| compound | symmetry | method | remark | magnetic moment [μ_B/atom] |
|---|---|---|---|---|
| FeRh3PdAl5 | P4mm | DFT (r2SCAN) | - | 0.00 |
| Mn2HfTe4 | P2/m, #10 | r²SCAN+rVV10 | - | 0.00 |
| Zn2CoMnO4 | Pm, #6 | r²SCAN+U | the magnetic order is undecided | 0.25 |
| NaSn | R-3m | DFT (r2SCAN) | - | 0.00 |
| CaNdNi6 | R3m, #160 | DFT (r2SCAN) | 4f moments left out; the magnetic order is undecided | 0.19 |
| InTiN2 | P4/nmm, #129 | DFT (r2SCAN) | - | 0.00 |
| Fe2CuAuP2 | Pm | r²SCAN+rVV10 | - | 0.00 |
| PaSb | R-3m, #166 | r²SCAN+rVV10 | - | 0.00 |
| Rh2CdZn | Fm-3m, #225 | DFT (r2SCAN) | - | 0.00 |
| TiNiAs2 | P-3m1 | r²SCAN+rVV10 | - | 0.00 |
| MnCoAs | F-43m, #216 | r²SCANh | - | 0.02 |
| NbF | P-1, #2 | DFT (r2SCAN) | - | 0.00 |
| Y4Sc5Zr2Rh9B16 | R-3m, #166 | DFT (r2SCAN) | - | 0.00 |
| MgTaO3 | Pbca | DFT (r2SCAN) | - | 0.00 |
| Ni2SiO4 | Imma, #74 | r²SCAN+U | the magnetic order is undecided | 0.00 |
| TaMoO4 | Cmmm | DFT (r2SCAN) | - | 0.00 |